First-principles data

## Ca2Sb2O5 in P21/m, No. 11
DFT-r2SCAN results
crystal density: 4.57 g/cm3
energy above the lowest-energy combination of other phases: 88 meV/atom
cohesive energy: 4.84 eV per atom

## Ba2SrB2N4 in Fd-3m, No. 227
DFT-r2SCAN results
crystal density: 4.41 g/cm3
energy above the lowest-energy combination of other phases: 16 meV/atom
cohesive energy: 5.38 eV per atom

## NaCuReCl6 in P21, No. 4
r2SCAN+rVV10 results
crystal density: 3.91 g/cm3
energy above the lowest-energy combination of other phases: 35 meV/atom
cohesive energy: 3.47 eV per atom

## Dy4IrAl in F-43m, No. 216
DFT-r2SCAN results
crystal density: 9.52 g/cm3
DOS(EF): 0.59 per eV per atom

## KCu4Sn2 in R-3m, No. 166
r2SCAN+rVV10 results
crystal density: 6.16 g/cm3
energy above the lowest-energy combination of other phases: 60 meV/atom
cohesive energy: 3.54 eV per atom
DOS(EF): 0.25 per eV per atom

## SrMg2Pt2 in I4/mmm, No. 139
DFT-r2SCAN results
crystal density: 8.10 g/cm3
energy above the lowest-energy combination of other phases: -9 meV/atom
cohesive energy: 4.17 eV per atom
DOS(EF): 0.36 per eV per atom

## NiBi2 in P63/mmc, No. 194
OFR2 results
crystal density: 11.01 g/cm3
DOS(EF): 0.61 per eV per atom

## Zr3PS4 in P63/mmc, No. 194
DFT-r2SCAN results
crystal density: 3.95 g/cm3
energy above the lowest-energy combination of other phases: 40 meV/atom
cohesive energy: 5.73 eV per atom
DOS(EF): 0.29 per eV per atom

## Mn3Pd2 in C2/m, No. 12
r2SCAN+rVV10 results
crystal density: 8.65 g/cm3
energy above the lowest-energy combination of other phases: 28 meV/atom
cohesive energy: 4.26 eV per atom
DOS(EF): 0.41 per eV per atom

## Zn8Al7SbAs8S8 in R3m, No. 160
DFT-r2SCAN results
crystal density: 4.02 g/cm3
energy above the lowest-energy combination of other phases: 64 meV/atom
cohesive energy: 3.39 eV per atom

## HfZr2Se2 in I4/mmm, No. 139
r2SCAN+rVV10 results
crystal density: 8.02 g/cm3
energy above the lowest-energy combination of other phases: 67 meV/atom
cohesive energy: 6.02 eV per atom
DOS(EF): 0.32 per eV per atom

## α-Ti
DFT-r2SCAN results
crystal density: 4.59 g/cm3
energy above the lowest-energy combination of other phases: 22 meV/atom
cohesive energy: 4.67 eV per atom
DOS(EF): 0.81 per eV per atom
measured: density 4.54 g/cm³ (hexagonal), cohesive energy 4.85 eV per atom (α (hcp))

## Be2PN3 in Imm2, No. 44
r2SCAN+rVV10 results
crystal density: 3.26 g/cm3
cohesive energy: 5.50 eV per atom

## Zn9SnS10 in C2, No. 5
DFT-r2SCAN results
crystal density: 4.21 g/cm3
energy above the lowest-energy combination of other phases: 33 meV/atom
cohesive energy: 3.20 eV per atom

## Sc3Cu2Ga in Fd-3m, No. 227
DFT-r2SCAN results
crystal density: 5.25 g/cm3
energy above the lowest-energy combination of other phases: 56 meV/atom
cohesive energy: 4.15 eV per atom
DOS(EF): 0.48 per eV per atom

## Lu3HfN4 in R-3m, No. 166
DFT-r2SCAN results
crystal density: 12.37 g/cm3
energy above the lowest-energy combination of other phases: 11 meV/atom
cohesive energy: 6.87 eV per atom
DOS(EF): 0.14 per eV per atom

## RbAsSeS5 in Pmn21, No. 31, non-spin-polarized
r2SCAN+rVV10 results
crystal density: 2.93 g/cm3
cohesive energy: 3.09 eV per atom

## BaSnN2 in P4/nmm
DFT-r2SCAN results
crystal density: 6.59 g/cm3
energy above the lowest-energy combination of other phases: 163 meV/atom
cohesive energy: 4.08 eV per atom

## MgAl2HfN4 in R-3m
DFT-r2SCAN results
crystal density: 5.88 g/cm3
energy above the lowest-energy combination of other phases: 173 meV/atom
cohesive energy: 5.80 eV per atom

## MgPt4Sn in I4/mmm, No. 139
DFT-PBEsol results
crystal density: 14.54 g/cm3
energy above the lowest-energy combination of other phases: 155 meV/atom
DOS(EF): 0.54 per eV per atom

## Sr3Ca4Cd4Sb4Te5 in R-3m, No. 166
r2SCAN+rVV10 results
crystal density: 5.23 g/cm3
energy above the lowest-energy combination of other phases: 11 meV/atom
cohesive energy: 3.45 eV per atom

## olivine-type Mg2SiS4
DFT-r2SCAN results
crystal density: 2.44 g/cm3
energy above the lowest-energy combination of other phases: -45 meV/atom
cohesive energy: 4.16 eV per atom

## CdIn2SnP4 in I-42m, No. 121
r2SCAN+rVV10 results
crystal density: 4.79 g/cm3
energy above the lowest-energy combination of other phases: 0 meV/atom
cohesive energy: 3.29 eV per atom

## CuOsO4 in I41md, No. 109
DFT-r2SCAN results
crystal density: 8.50 g/cm3
energy above the lowest-energy combination of other phases: 35 meV/atom
cohesive energy: 4.84 eV per atom
DOS(EF): 0.38 per eV per atom

## Mg4Si7O18 in Cccm, No. 66
DFT-r2SCAN results
crystal density: 2.52 g/cm3
energy above the lowest-energy combination of other phases: 78 meV/atom
cohesive energy: 6.10 eV per atom

## CsSc8Al2N3Te2 in P4/mmm, No. 123
DFT-r2SCAN results
crystal density: 4.09 g/cm3
energy above the lowest-energy combination of other phases: 35 meV/atom
cohesive energy: 5.04 eV per atom
DOS(EF): 0.33 per eV per atom

## Ni6In2C in Fm-3m
DFT-r2SCAN results
crystal density: 9.28 g/cm3
cohesive energy: 4.59 eV per atom
DOS(EF): 0.756 per eV per atom

## In7AsP6 in Cmc21, No. 36
r2SCAN+rVV10 results
crystal density: 4.89 g/cm3
energy above the lowest-energy combination of other phases: 6 meV/atom
cohesive energy: 3.41 eV per atom

## α-Ga2O3 in R-3c, No. 167
DFT-r2SCAN results
crystal density: 6.46 g/cm3
energy above the lowest-energy combination of other phases: 18 meV/atom
cohesive energy: 4.91 eV per atom
measured: density 6.44 g/cm³ (alpha); Ga2O3 (C2/m): cohesive energy 4.94 eV per atom (heats of formation)

## In3Al3SiS8 in P-1, No. 2
r2SCAN+rVV10 results
crystal density: 3.11 g/cm3
energy above the lowest-energy combination of other phases: 68 meV/atom
cohesive energy: 4.13 eV per atom

## In3N2 in P3m1
r2SCAN+rVV10 results
crystal density: 6.94 g/cm3
energy above the lowest-energy combination of other phases: 51 meV/atom
cohesive energy: 3.58 eV per atom
DOS(EF): 0.13 per eV per atom

## Pt2Br3F5 in P-1
rev-vdW-DF2 results
crystal density: 6.40 g/cm3
energy above the lowest-energy combination of other phases: 11 meV/atom